Relaxed structures from a DFT study of interstitial O near the interface of HfO2 on Si(001)

They can include metastable forms and reference structures, such as a clean host or a free molecule. Learned potentials proposed many of the starting structures, and made any amorphous part.

A periodic cell (H4Hf39O91Si104, charge +1, net moment 1 μB), relaxed in HSE06:
238
Lattice="10.8885 0 0 0 10.8885 0 -0.3885 -0.5417 31.6355" pbc="T T T"
O 6.498 9.599 0.005
O 1.326 9.372 0.188
O 1.17 4.157 0.317
Si 7.638 8.414 0.415
Si 0.151 10.496 0.399
Si 5.371 10.74 0.444
Si 2.388 3.091 0.564
Si 10.85 5.207 0.649
Si 5.82 4.989 0.738
Si 2.386 8.242 0.706
Si 7.432 3.203 0.769
Si 1.212 1.335 1.681
Si 9.321 9.509 1.71
Si 6.522 1.365 1.868
Si 3.959 4.131 1.936
Si 9.285 4.06 1.936
Si 6.676 6.821 1.903
Si 3.918 9.535 1.882
Si 1.117 6.771 1.967
Si 8.002 0.009 3.119
Si 10.705 2.629 3.141
Si 2.532 0.044 3.173
Si 5.262 8.153 3.228
Si 10.612 8.178 3.204
Si 5.198 2.688 3.291
Si 2.565 5.471 3.268
Si 8.029 5.501 3.299
Si 9.332 1.341 4.537
Si 1.161 4.048 4.513
Si 6.642 9.548 4.519
Si 1.135 9.555 4.51
Si 3.845 1.349 4.621
Si 6.603 4.098 4.568
Si 3.883 6.841 4.612
Si 9.355 6.841 4.65
Si 5.263 -0.011 5.909
Si 10.675 -0.003 5.913
Si 2.49 2.73 5.938
Si 7.977 2.722 5.9
Si 10.731 5.43 5.916
Si 5.238 5.452 5.94
Si 2.491 8.203 5.913
Si 7.957 8.204 5.938
Si 9.334 4.092 7.247
Si 1.129 1.371 7.269
Si 6.604 1.369 7.266
Si 3.854 4.098 7.282
Si 1.165 6.814 7.284
Si 6.594 6.836 7.269
Si 3.877 9.538 7.256
Si 9.315 9.549 7.293
Si 2.515 0.015 8.603
Si 5.221 2.725 8.624
Si 10.677 2.743 8.629
Si 7.972 5.468 8.592
Si 5.218 8.174 8.632
Si 10.672 8.173 8.64
Si 7.952 0.016 8.659
Si 2.518 5.461 8.67
Si 6.583 4.132 9.921
Si 3.843 1.367 9.979
Si 9.32 1.401 9.982
Si 1.138 4.09 10.005
Si 3.887 6.822 10.014
Si 9.305 6.809 9.985
Si 1.166 9.548 9.957
Si 6.557 9.539 9.995
Si 10.716 0.044 11.315
Si 7.932 2.795 11.281
Si 7.897 8.137 11.339
Si 2.514 8.203 11.343
Si 5.183 0.009 11.364
Si 2.501 2.719 11.372
Si 5.253 5.437 11.36
Si 10.668 5.463 11.363
Si 9.309 9.546 12.548
Si 6.536 1.477 12.596
Si 3.897 4.061 12.7
Si 9.248 4.132 12.686
Si 1.194 6.81 12.68
Si 1.142 1.383 12.762
Si 6.562 6.786 12.773
Si 3.826 9.545 12.762
Si 7.942 0.087 13.799
Si 10.654 8.209 13.916
Si 10.605 2.791 14.028
Si 5.253 2.744 14.127
Si 2.586 5.446 14.053
Si 5.149 8.127 14.122
Si 2.505 0.038 14.18
Si 7.937 5.435 14.168
Si 6.617 9.637 15.118
Si 9.194 1.384 15.27
Si 1.019 4.248 15.331
Si 9.383 6.872 15.348
Si 1.089 9.468 15.379
Si 4 1.301 15.538
Si 6.573 4.086 15.584
Si 3.858 6.745 15.597
Si 8.073 8.444 16.41
Si 10.329 -0.21 16.523
O 1.678 3.263 16.475
Si 1.93 7.668 16.623
Si 0.212 5.99 16.668
Si 5.556 0.002 16.762
Si 7.654 2.348 16.777
Si 3.091 2.8 17.087
Si 5.119 5.266 17.087
O 9.162 9.572 17.148
O 6.625 1.151 17.285
O 6.993 7.746 17.343
O 4.044 4.064 17.507
O -0.221 0.441 17.989
H 8.37 2.877 17.958
H 2.159 8.092 18.021
O 5.009 9.954 17.998
O -0.05 5.426 18.152
O 2.76 2.147 18.535
O 5.688 5.867 18.487
Hf 5.987 7.985 19.08
Hf 9.305 10.221 19.274
O 7.751 9.018 19.445
Hf 1.079 1.382 19.499
O 1.717 10.273 19.548
O 3.901 7.874 19.59
O -0.223 2.834 19.77
O 6.011 3.225 19.783
O 8.648 6.154 19.845
Hf 3.707 9.98 19.761
O 8.162 0.87 19.884
Hf 10.168 4.84 19.939
O 4.53 0.971 20.166
Hf 4.097 3.106 20.267
O 10.166 8.731 20.262
O 2.565 4.463 20.505
Hf 6.874 4.947 20.469
O 8.575 3.77 20.661
O 6.583 7.092 20.748
O 5.495 9.544 20.677
O 10.547 0.369 20.761
Hf 6.409 0.547 20.895
O 2.131 1.882 21.135
O 4.869 5.046 21.126
Hf 3.354 6.543 21.144
Hf 8.463 7.815 21.158
Hf 9.239 2 21.378
O 0.405 5.245 21.516
Hf 0.883 9.542 21.491
O 1.541 7.61 21.588
O 2.962 10.029 21.668
O 7.589 9.919 21.925
O 7.319 1.874 22.164
O 4.172 2.804 22.294
Hf 1.695 3.755 22.282
O 9.173 6.305 22.411
O 4.422 7.581 22.361
O 6.954 4.889 22.52
O -0.184 2.78 22.561
O 5.304 0.323 22.739
Hf 3.272 0.832 22.755
O 10.158 8.686 22.784
Hf 5.697 8.985 22.842
O 3.057 5.369 22.944
Hf 0.188 6.722 22.999
O 7.465 7.942 23.241
O 1.062 -0.333 23.304
Hf 5.071 4.49 23.263
O 9.258 0.733 23.386
O 2.085 2.204 23.688
Hf 8.643 9.731 23.743
Hf 7.878 5.98 24.026
Hf 0.251 1.431 24.092
Hf 6.794 1.449 24.103
O 0.884 5.003 24.054
O 1.648 7.686 24.353
O 3.321 -0.307 24.508
O 6.092 3.234 24.451
O 5.777 5.977 24.524
O 6.745 10.314 24.534
O 9.961 6.623 24.836
O 4.995 8.549 24.784
Hf 2.638 5.95 24.948
O 3.719 4.21 25.102
O 8.582 4.402 25.218
Hf 1.684 9.541 25.276
O 0.276 2.816 25.544
O 5.122 1.319 25.568
O 8.963 9.584 25.703
O 0.764 0.367 25.81
O 8.031 1.485 25.757
Hf 10.544 4.758 25.767
O 7.684 7.03 25.848
Hf 4.816 10.253 25.906
Hf 5.709 7.21 26.135
Hf 4.393 2.96 26.436
O 1.436 5.612 26.54
O 3.678 6.795 26.488
Hf 9.453 7.731 26.578
Hf 7.807 3.264 26.825
O 0.396 8.656 26.764
O 3.094 9.451 26.797
O 5.944 4.163 26.92
O 6.254 9.154 27.063
Hf 8.046 -0.16 27.287
Hf 0.5 1.793 27.367
O 2.527 2.671 27.362
O 9.787 3.347 27.351
O 9.924 5.949 27.506
O 4.526 0.303 27.93
O 9.848 0.459 27.866
O 7.114 1.67 27.989
Hf 2.334 6.63 28.108
O 6.14 6.703 28.141
O 8.927 8.867 28.208
O 1.457 0.188 28.562
O 7.841 4.29 28.736
O 3.683 5.264 28.686
Hf -0.043 9.692 28.699
O 4.754 2.923 28.792
Hf 3.151 9.901 28.796
Hf 5.871 4.853 28.897
Hf 10.091 4.587 29.016
O 1.685 8.432 29.014
O 0.54 2.951 29.092
O 6.98 -0.458 29.179
Hf 2.51 3.604 29.17
O 1.211 5.337 29.182
Hf 6.41 8.47 29.177
Hf 5.673 1.136 29.267
O 4.443 8.472 29.29
O 7.505 7.385 30.536
O 10.212 10.234 30.518
O 4.471 0.003 30.668
O 2.762 2.445 30.777
O 5.372 4.854 30.816
H 7.268 2.32 30.931
O 9.77 5.109 30.906
H 2.655 7.017 31.198

A periodic cell (H4Hf39O90Si104), relaxed in r2SCAN:
237
Lattice="10.8885 0 0 0 10.8885 0 -0.3885 -0.5417 31.6355" pbc="T T T"
O 1.356 9.403 0.146
O 1.204 4.201 0.259
Si 7.681 8.447 0.374
Si 0.163 10.505 0.387
Si 5.445 10.81 0.43
Si 2.401 3.105 0.528
Si 10.864 5.225 0.631
Si 7.471 3.221 0.739
Si 5.841 5.007 0.726
Si 2.422 8.27 0.666
Si 1.234 1.35 1.664
Si 9.355 9.512 1.714
Si 3.972 9.561 1.836
Si 6.584 1.394 1.885
Si 3.986 4.127 1.916
Si 9.32 4.067 1.932
Si 1.156 6.791 1.938
Si 6.714 6.845 1.874
Si 8.047 0.018 3.133
Si 2.574 0.051 3.15
Si 10.739 2.639 3.147
Si 5.299 8.172 3.209
Si 10.657 8.182 3.204
Si 5.234 2.701 3.295
Si 2.596 5.477 3.251
Si 8.063 5.519 3.288
Si 1.208 4.051 4.526
Si 6.682 9.548 4.529
Si 1.186 9.559 4.513
Si 3.886 1.347 4.622
Si 9.382 1.34 4.557
Si 6.644 4.11 4.577
Si 3.927 6.842 4.603
Si 9.4 6.839 4.655
Si 5.303 -0.012 5.919
Si 10.727 -0.006 5.928
Si 8.018 2.725 5.909
Si 10.771 5.428 5.929
Si 2.538 8.199 5.916
Si 8.003 8.2 5.948
Si 2.54 2.727 5.952
Si 5.28 5.458 5.95
Si 1.183 1.362 7.296
Si 6.653 1.361 7.289
Si 3.916 4.088 7.311
Si 9.383 4.081 7.274
Si 1.218 6.804 7.305
Si 6.647 6.828 7.295
Si 3.925 9.529 7.277
Si 9.37 9.535 7.316
Si 2.565 0.003 8.627
Si 8.023 5.454 8.62
Si 8.003 0.003 8.677
Si 5.287 2.716 8.66
Si 10.725 2.728 8.655
Si 2.569 5.447 8.689
Si 5.267 8.164 8.652
Si 10.723 8.156 8.665
Si 3.899 1.35 10.014
Si 9.375 1.377 10.022
Si 1.192 4.071 10.043
Si 6.669 4.106 9.984
Si 3.946 6.801 10.046
Si 9.365 6.782 10.028
Si 1.224 9.525 9.996
Si 6.614 9.52 10.027
Si -0.122 0.014 11.348
Si 5.238 -0.007 11.388
Si 2.554 2.701 11.405
Si 8.027 2.772 11.356
Si 5.312 5.416 11.39
Si 10.728 5.434 11.413
Si 7.952 8.11 11.368
Si 2.57 8.17 11.377
Si 6.592 1.452 12.643
Si 9.359 9.515 12.596
Si 3.947 4.051 12.747
Si 1.25 6.785 12.74
Si 1.204 1.347 12.805
Si 9.371 4.083 12.805
Si 6.632 6.746 12.818
Si 3.892 9.51 12.792
Si 7.988 0.058 13.825
Si 10.693 8.165 13.966
Si 2.647 5.422 14.122
Si 5.219 8.101 14.146
Si 2.557 -0.009 14.202
Si -0.123 2.747 14.178
Si 5.288 2.718 14.161
Si 7.999 5.385 14.226
Si 6.682 9.599 15.167
Si 9.238 1.346 15.309
Si 9.477 6.782 15.425
Si 1.129 9.437 15.429
Si 1.312 4.09 15.549
Si 3.982 1.314 15.585
Si 6.603 4.048 15.655
Si 3.925 6.749 15.65
Si 8.119 8.356 16.447
Si 10.346 -0.254 16.548
Si 0.338 5.875 16.738
Si 1.981 7.637 16.668
Si 5.563 -0.02 16.78
Si 7.687 2.299 16.82
Si 2.929 2.962 16.92
Si 5.131 5.243 17.136
O 9.192 9.513 17.195
O 6.661 1.091 17.346
O 7.007 7.684 17.382
O 4.004 4.071 17.556
O 10.616 0.456 18.015
H 8.411 2.821 18.006
O 5.008 9.884 18.005
H 2.158 8.086 18.068
O 2.43 2.261 18.318
O -0.034 5.427 18.251
O 5.682 5.839 18.574
Hf 5.958 7.978 19.075
Hf 9.257 10.231 19.271
Hf 1.02 1.406 19.487
O 7.701 9.021 19.455
O 1.672 10.288 19.537
O 3.856 7.829 19.6
Hf 3.648 9.955 19.708
O 10.598 2.85 19.826
O 5.977 3.213 19.789
O 8.524 6.174 19.829
O 8.091 0.862 19.919
Hf 10.068 4.854 19.974
O 4.476 0.963 20.086
O 10.132 8.727 20.23
Hf 4.071 3.093 20.287
O 2.525 4.446 20.49
Hf 6.798 4.955 20.47
O 5.422 9.537 20.647
O 8.484 3.771 20.689
O 10.493 0.366 20.766
Hf 6.341 0.536 20.918
O 6.497 7.186 20.881
O 2.15 1.904 21.099
O 4.811 5.023 21.149
Hf 3.227 6.476 21.079
Hf 8.44 7.838 21.157
Hf 9.175 1.989 21.393
O 0.368 5.253 21.501
Hf 0.846 9.554 21.468
O 1.475 7.605 21.559
O 2.929 10.033 21.645
O 7.527 9.899 21.926
O 7.233 1.876 22.186
O 4.282 2.706 22.313
Hf 1.61 3.733 22.265
O 9.118 6.289 22.376
O 4.241 7.503 22.366
O 6.895 4.875 22.533
O -0.251 2.795 22.575
O 10.086 8.684 22.741
Hf 5.625 8.792 22.682
O 5.311 0.156 22.807
Hf 3.273 0.79 22.788
O 3.002 5.285 22.928
Hf 0.136 6.718 22.994
O 0.988 -0.358 23.288
O 9.24 0.71 23.29
Hf 5.029 4.467 23.299
O 7.452 7.971 23.297
O 2.039 2.179 23.646
Hf 8.628 9.734 23.709
O 0.821 4.993 24.025
Hf 7.814 6 24.006
Hf 0.196 1.418 24.088
Hf 6.744 1.515 24.134
O 1.597 7.665 24.323
O 3.218 -0.383 24.481
O 5.684 6.039 24.472
O 6.181 3.326 24.6
O 5.079 8.641 24.701
O 9.913 6.652 24.809
Hf 2.601 5.923 24.925
O 6.841 -0.345 24.987
O 3.688 4.186 25.106
O 8.56 4.466 25.16
O 4.886 1.387 25.335
Hf 1.595 9.506 25.278
O 0.26 2.826 25.524
O 8.198 1.673 25.604
O 9.062 9.556 25.624
Hf 10.5 4.75 25.748
O 0.701 0.355 25.797
Hf 4.767 10.316 25.829
O 7.612 7.012 25.861
Hf 5.641 7.255 26.139
O 3.616 6.821 26.446
Hf 4.362 2.955 26.483
O 1.381 5.604 26.501
Hf 9.394 7.707 26.572
Hf 7.689 3.363 26.704
O 0.367 8.589 26.795
O 3.048 9.424 26.76
O 5.827 4.328 26.9
Hf 7.903 -0.12 26.999
O 6.158 9.174 27.053
O 9.687 3.359 27.303
Hf 0.388 1.805 27.351
O 2.46 2.722 27.353
O 9.859 5.939 27.482
O 6.775 1.699 27.572
O 4.378 0.411 27.84
O 9.716 0.473 27.774
Hf 2.211 6.661 28.076
O 8.798 8.871 28.144
O 6.07 6.8 28.161
O 1.344 0.214 28.516
O 7.75 4.285 28.698
O 3.584 5.349 28.71
Hf -0.181 9.742 28.657
Hf 3.06 9.912 28.721
O 4.69 3.009 28.767
Hf 5.798 4.941 28.883
O 6.971 -0.304 29.027
Hf 9.984 4.575 28.998
O 1.632 8.459 29.006
O 0.444 2.961 29.076
O 1.096 5.364 29.139
Hf 5.588 1.188 29.168
Hf 2.426 3.649 29.151
Hf 6.449 8.587 29.156
O 4.472 8.669 29.32
O 7.548 7.435 30.484
O 10.168 10.221 30.504
O 4.569 0.158 30.692
O 2.728 2.443 30.712
O 5.344 4.897 30.808
H 7.286 2.319 30.899
O 9.727 5.098 30.899
H 2.669 7.038 31.145
O 6.189 9.137 31.574

A periodic cell (H8Hf78O181Si208), relaxed in HSE06:
475
Lattice="10.8885 10.8885 0 -10.8885 10.8885 0 -0.3885 -0.5417 31.6355" pbc="T T T"
O 1.331 9.358 0.184
O 1.333 20.251 0.182
O 1.178 4.143 0.312
O 1.178 15.032 0.304
Si -3.245 8.399 0.41
Si 7.637 8.397 0.406
Si 0.161 10.486 0.406
Si -5.514 10.726 0.446
Si 5.37 10.723 0.448
Si 0.159 21.375 0.404
Si 2.396 3.077 0.568
Si 2.395 13.965 0.559
Si -0.027 5.193 0.665
Si 2.39 8.229 0.709
Si -5.062 15.864 0.734
Si 5.829 15.863 0.745
Si -0.029 16.081 0.653
Si 2.39 19.119 0.708
Si -3.453 14.078 0.765
Si 7.438 14.077 0.773
Si 1.224 1.319 1.687
Si -1.56 9.494 1.708
Si 9.326 9.491 1.704
Si 1.226 12.208 1.686
Si -1.591 4.041 1.944
Si 3.967 4.113 1.938
Si -4.199 6.806 1.904
Si 6.686 6.803 1.9
Si -6.962 9.517 1.884
Si 3.925 9.515 1.888
Si -4.358 12.237 1.867
Si 6.528 12.234 1.869
Si -1.593 14.93 1.935
Si 3.965 14.998 1.937
Si 1.131 6.755 1.977
Si 1.127 17.643 1.969
Si -2.877 10.882 3.124
Si 8.011 10.878 3.124
Si -0.172 13.502 3.148
Si -0.168 2.613 3.155
Si -5.614 8.137 3.235
Si 5.275 8.133 3.235
Si -0.266 8.164 3.211
Si -8.345 10.915 3.183
Si 2.542 10.915 3.183
Si -0.268 19.05 3.207
Si -2.848 5.485 3.306
Si 2.58 5.452 3.28
Si -5.679 13.56 3.296
Si 5.207 13.558 3.296
Si 2.576 16.341 3.273
Si -2.849 16.372 3.3
Si 1.184 4.027 4.532
Si -4.232 9.529 4.527
Si 1.149 9.536 4.522
Si 6.657 9.525 4.528
Si -1.541 12.208 4.546
Si 9.347 12.204 4.547
Si 1.177 14.916 4.524
Si 1.147 20.423 4.518
Si 3.902 6.819 4.628
Si -7.027 12.219 4.633
Si 3.86 12.217 4.634
Si -4.27 14.966 4.576
Si 6.616 14.966 4.576
Si 3.898 17.708 4.621
Si -1.517 6.82 4.661
Si -1.52 17.706 4.657
Si -0.14 5.41 5.927
Si -2.916 8.186 5.946
Si 2.507 8.182 5.922
Si 7.972 8.18 5.948
Si -5.608 10.859 5.918
Si -0.199 10.865 5.923
Si 5.279 10.854 5.917
Si 10.69 10.861 5.925
Si -2.895 13.592 5.907
Si 2.502 13.599 5.948
Si 7.992 13.589 5.905
Si -0.143 16.299 5.923
Si 5.253 16.319 5.947
Si 2.505 19.071 5.919
Si 2.512 2.709 5.957
Si 5.259 5.428 5.953
Si 1.148 1.343 7.285
Si -1.535 4.065 7.259
Si 3.888 4.07 7.309
Si -4.276 6.814 7.279
Si 1.19 6.788 7.3
Si 6.618 6.807 7.288
Si -6.993 9.515 7.266
Si -1.553 9.525 7.307
Si 3.898 9.512 7.271
Si 9.337 9.517 7.309
Si -4.262 12.235 7.281
Si 1.147 12.234 7.285
Si 6.624 12.231 7.278
Si -1.534 14.955 7.261
Si 3.873 14.962 7.295
Si 1.186 17.676 7.296
Si -0.195 2.713 8.639
Si -2.898 5.444 8.595
Si -0.195 8.149 8.645
Si 5.239 8.145 8.642
Si -5.651 8.153 8.637
Si -8.353 10.878 8.612
Si 2.534 10.878 8.611
Si -0.193 13.606 8.64
Si 5.24 13.587 8.628
Si -2.888 16.33 8.608
Si 2.542 5.435 8.68
Si -2.915 10.883 8.668
Si 7.972 10.875 8.665
Si -5.627 13.59 8.652
Si 2.538 16.327 8.677
Si -0.195 19.03 8.653
Si -4.282 4.104 9.928
Si -1.549 1.366 9.998
Si 1.16 4.061 10.017
Si -6.979 6.801 10.024
Si -1.562 6.782 9.992
Si 3.917 6.787 10.034
Si -9.698 9.518 9.973
Si -4.308 9.515 10.006
Si 1.191 9.517 9.972
Si 6.584 9.505 10.007
Si -7.019 12.227 9.993
Si 3.868 12.225 9.991
Si -1.544 12.262 10.003
Si -4.246 14.986 9.965
Si 1.162 14.951 10.019
Si -1.551 17.66 10.012
Si -0.152 0.006 11.324
Si -2.942 2.763 11.28
Si -2.966 8.111 11.338
Si 7.928 8.104 11.347
Si 2.536 8.164 11.35
Si -0.151 10.9 11.32
Si -2.885 13.661 11.337
Si 2.523 2.691 11.375
Si -5.614 5.415 11.355
Si -0.202 5.433 11.364
Si 5.29 5.406 11.373
Si -8.347 8.177 11.355
Si -5.679 10.878 11.37
Si 5.204 10.863 11.362
Si 2.524 13.58 11.374
Si -0.18 16.317 11.392
Si -1.558 9.516 12.561
Si 9.335 9.507 12.572
Si -4.321 12.34 12.613
Si 6.557 12.326 12.601
Si 3.922 4.031 12.707
Si -1.627 4.099 12.688
Si 1.206 6.779 12.693
Si 3.916 14.932 12.7
Si 1.231 17.673 12.707
Si 1.162 1.353 12.771
Si 6.609 6.745 12.793
Si -4.302 6.76 12.774
Si -7.033 9.522 12.775
Si 3.86 9.497 12.767
Si 1.176 12.231 12.77
Si -1.537 14.972 12.781
Si 7.962 10.944 13.791
Si -2.92 10.951 13.795
Si -0.222 8.173 13.922
Si -0.206 19.055 13.934
Si -0.266 2.763 14.03
Si 2.608 5.409 14.054
Si -5.7 8.11 14.122
Si 5.191 8.094 14.122
Si -5.611 13.612 14.13
Si -0.14 13.633 14.149
Si 5.249 13.594 14.105
Si 2.631 16.311 14.077
Si -2.938 5.398 14.164
Si -8.364 10.899 14.187
Si 2.526 10.877 14.165
Si -2.898 16.287 14.196
Si -4.239 9.614 15.133
Si 6.652 9.606 15.13
Si -1.671 1.343 15.271
Si 1.034 4.221 15.335
Si -1.666 12.236 15.278
Si -1.498 6.833 15.355
Si -9.775 9.437 15.398
Si 1.098 9.442 15.389
Si -1.423 17.686 15.395
Si -6.872 12.174 15.543
Si 3.946 12.204 15.534
Si 1.296 14.995 15.498
Si -4.317 4.039 15.565
Si -6.978 6.731 15.614
Si 3.878 6.722 15.592
Si -4.296 14.953 15.602
Si -2.817 8.387 16.412
Si 8.121 8.394 16.41
O 1.671 3.231 16.497
Si -0.577 10.622 16.525
Si 10.348 10.646 16.534
Si 1.949 7.641 16.616
Si 1.974 18.522 16.628
Si 0.23 5.966 16.66
Si 5.534 10.89 16.732
Si 7.657 13.198 16.747
Si 0.325 16.767 16.701
Si -5.317 10.873 16.758
Si -3.213 13.208 16.771
Si 2.899 13.858 16.87
Si 5.125 5.255 17.088
Si -7.786 13.675 17.083
Si 5.132 16.094 17.085
O -1.727 9.509 17.172
O 9.185 9.544 17.169
O 7.004 7.717 17.326
O -4.241 12.011 17.296
O 6.613 12.02 17.292
O -3.901 7.69 17.355
O 4.04 4.058 17.524
O 4.022 14.909 17.536
H -2.538 2.853 17.94
O -0.225 0.431 18.003
H 2.171 8.056 18.019
O -5.867 9.936 18.005
O 4.992 9.922 17.957
O -0.281 11.306 17.993
H -2.49 13.733 17.952
H 2.179 18.96 18.025
O -0.046 5.422 18.157
O -0.025 16.307 18.208
O 2.342 13.195 18.253
O -5.15 5.745 18.509
O 5.677 5.881 18.494
O -8.118 13.024 18.54
Hf 5.984 8.033 19.028
Hf -4.905 7.948 19.073
Hf -1.618 10.206 19.276
Hf 9.273 10.236 19.282
O 7.75 9.004 19.409
Hf 1.078 1.379 19.482
O -3.166 8.994 19.458
O 1.681 10.297 19.535
Hf 1.002 12.283 19.452
O -6.984 7.853 19.575
O 3.908 7.914 19.595
O -9.168 10.272 19.554
Hf -7.178 9.975 19.745
Hf 3.683 10.007 19.715
O -0.213 2.834 19.774
O -0.316 13.722 19.779
O -4.909 14.154 19.767
O -2.294 17.057 19.837
Hf -0.708 4.835 19.932
O -2.245 6.134 19.869
O -2.763 11.746 19.884
O 8.132 11.78 19.887
O 4.357 11.952 19.965
Hf -0.777 15.748 19.957
O 6.008 13.878 20.059
O -6.365 11.854 20.165
Hf -6.812 14 20.245
Hf 3.974 14.045 20.237
O -0.748 8.722 20.273
O -0.748 19.644 20.293
Hf -4.06 15.881 20.439
O 2.547 4.456 20.501
Hf -4.014 4.914 20.472
O 2.508 15.445 20.487
O -2.316 3.753 20.634
O 5.504 9.733 20.621
O -4.314 7.052 20.742
O 6.532 7.161 20.738
O -5.411 9.522 20.685
O -2.376 14.679 20.668
O -0.346 0.378 20.76
O -0.388 11.255 20.765
Hf 6.289 11.76 20.785
Hf -4.5 11.417 20.904
O 4.844 5.087 21.131
O -8.77 12.759 21.135
O 2.103 12.867 21.052
O 4.843 15.914 21.054
Hf 3.318 17.446 21.118
Hf 3.379 6.611 21.161
Hf -2.445 7.796 21.164
Hf -2.483 18.751 21.156
Hf -1.631 1.989 21.385
Hf -1.69 12.909 21.354
O 0.4 5.269 21.517
Hf -10.007 9.562 21.488
Hf 0.861 9.565 21.473
O 0.353 16.14 21.536
O 1.535 7.64 21.594
O 2.938 10.088 21.635
O 1.526 18.507 21.574
O -7.915 10.011 21.663
O -3.325 9.912 21.936
O 7.629 9.913 21.896
O -3.603 12.765 22.157
O 7.361 12.804 22.197
Hf 1.703 3.775 22.271
O 4.417 7.696 22.34
O -6.732 13.709 22.278
O 4.053 13.762 22.26
Hf 1.657 14.673 22.284
O -1.725 6.306 22.435
O -6.457 7.542 22.357
O -1.734 17.245 22.404
O -3.962 4.908 22.507
O -3.956 15.817 22.509
O -0.176 2.808 22.557
O -0.228 13.678 22.556
O -5.603 11.21 22.745
O 5.265 11.359 22.652
Hf -7.635 11.723 22.744
Hf 3.219 11.752 22.746
O -0.743 8.697 22.797
Hf -5.221 8.976 22.844
Hf 5.728 9.112 22.762
O -0.69 19.617 22.835
O 3.062 5.409 22.946
O 3.027 16.287 22.929
Hf 0.185 6.739 22.999
Hf 0.167 17.639 22.996
O -3.448 7.936 23.244
O 7.444 7.969 23.239
Hf 5.026 15.423 23.23
O -9.783 10.611 23.281
O 1.046 10.588 23.287
Hf -5.826 15.386 23.252
O -1.68 11.625 23.403
O 9.293 11.639 23.386
O 2.098 2.235 23.69
Hf -2.27 9.725 23.746
Hf 8.645 9.76 23.716
O 2.028 13.114 23.667
Hf -3.022 5.978 24.039
Hf -3.032 16.899 24.01
Hf 0.268 1.464 24.089
O 0.885 5.025 24.059
Hf -4.097 12.339 24.102
Hf 0.199 12.335 24.086
Hf 6.781 12.376 24.1
O 0.867 15.915 24.059
O 1.646 18.603 24.346
O 1.642 7.705 24.354
O 6.7 10.354 24.43
O -4.806 14.124 24.437
O 5.978 14.128 24.406
O -5.118 5.977 24.529
O 5.755 5.99 24.519
O -4.166 10.318 24.549
O -7.565 10.599 24.516
O 3.316 10.618 24.485
O -0.934 6.63 24.846
O -5.915 8.547 24.788
O 5.002 8.586 24.762
O -0.939 17.534 24.836
Hf 2.637 5.968 24.949
Hf 2.618 16.867 24.947
O 3.711 4.226 25.104
O 3.682 15.128 25.088
O -2.319 4.397 25.229
O -2.321 15.313 25.218
Hf -9.206 9.563 25.272
Hf 1.673 9.564 25.264
O 0.252 13.724 25.535
O 0.279 2.84 25.55
O -5.759 12.217 25.584
O 5.129 12.216 25.596
O -1.948 9.592 25.708
O 8.889 9.603 25.703
Hf -0.345 4.779 25.773
O -10.128 11.277 25.803
O 0.748 11.275 25.798
O -2.863 12.386 25.765
O 7.995 12.39 25.764
Hf -0.362 15.673 25.767
O -3.218 17.93 25.842
O -3.21 7.036 25.851
Hf -6.073 10.261 25.908
Hf 4.8 10.264 25.897
Hf -5.186 7.215 26.142
Hf 5.698 7.246 26.105
Hf -6.498 13.861 26.433
Hf 4.397 13.881 26.405
O 1.437 5.63 26.549
O -7.215 6.8 26.492
O 3.674 6.824 26.486
O 1.422 16.533 26.543
Hf -1.438 7.746 26.582
Hf -1.455 18.647 26.568
O 0.384 8.682 26.746
O 0.368 19.584 26.742
O -7.805 9.462 26.797
O 3.078 9.485 26.784
Hf -3.083 14.165 26.825
Hf -3.066 3.269 26.868
O -4.929 4.167 26.911
O -4.945 15.053 26.919
O -4.649 9.149 27.07
O 6.248 9.187 27.053
Hf -2.846 10.739 27.296
Hf 8.037 10.736 27.311
O 2.529 13.574 27.346
O -1.103 14.258 27.35
Hf 0.505 1.806 27.369
O 2.529 2.678 27.364
O -1.087 3.366 27.364
Hf 0.497 12.7 27.355
O -0.964 5.965 27.515
O -0.976 16.865 27.508
O -1.041 0.476 27.865
O -6.363 11.192 27.938
O 4.524 11.192 27.947
O -1.044 11.366 27.865
O -3.77 12.569 28.005
O 7.131 12.567 28.028
Hf 2.349 6.646 28.114
O -4.756 6.704 28.146
O 6.134 6.72 28.123
Hf 2.342 17.528 28.117
O -1.956 8.884 28.212
O 8.922 8.887 28.211
O -9.432 11.087 28.56
O 1.454 11.093 28.553
O 3.692 5.27 28.68
Hf -0.046 9.71 28.699
O -3.046 15.196 28.732
O 3.688 16.152 28.686
Hf -0.048 20.594 28.697
O -3.045 4.301 28.751
Hf -7.743 9.908 28.798
Hf 3.143 9.917 28.799
O -6.137 13.816 28.789
O 4.757 13.817 28.782
Hf -5.021 4.854 28.905
Hf -5.014 15.76 28.891
Hf -0.773 4.605 29.032
O -9.22 8.441 28.998
O 1.672 8.446 29
Hf -0.795 15.495 29.015
O 0.552 2.962 29.098
O 0.542 13.851 29.082
Hf 2.523 3.609 29.177
O 1.224 5.35 29.19
Hf -4.502 8.47 29.191
Hf 6.385 8.47 29.182
O -3.918 10.429 29.177
O 6.964 10.428 29.19
Hf 2.512 14.493 29.164
O 1.215 16.233 29.181
O -6.475 8.453 29.279
O 4.41 8.453 29.262
Hf -5.217 12.033 29.274
Hf 5.665 12.031 29.281
O -3.385 7.376 30.525
O 7.491 7.373 30.519
O -0.661 10.237 30.522
O 10.222 10.234 30.52
O -6.416 10.878 30.664
O 4.463 10.874 30.667
O -5.51 4.844 30.819
O -8.117 13.33 30.776
O 2.767 13.326 30.765
O -5.512 15.737 30.809
O -1.103 5.108 30.919
H -3.626 13.196 30.923
H 7.26 13.199 30.929
O -1.109 15.992 30.909
H 2.653 7.009 31.192
H 2.652 17.898 31.191
O -4.783 9.039 31.618
O 6.098 9.035 31.619
